LAK ΔSCF on r2SCAN geometries run on InGaZnO₄ quenched into the amorphous state at 3 K ps⁻¹, Ga atom (with a share of the trapped electrons; neighbours O at 1.84, 1.90 and 1.99 Å; nearest metal In at 2.53 Å; 2.38 Å from the defect) at interstitial H (charge -1; as a hydroxyl; nearest metals Ga at 2.4 Å, Ga at 2.4 Å, Zn at 2.5 Å, In at 3.1 Å and In at 3.2 Å) (remark: not checked against measurements; a learned potential made the glass; metals trap two of the electrons, and in HSE06 such forms are almost never as stable as charge +1; includes a lasting rearrangement of the glass; without the cell's charged background, about 0.2 eV higher per unit of positive charge) finished: core-electron binding energy shift ΔCEBE of Ga 2p from the Ga mean in the defect-free film = -0.40 eV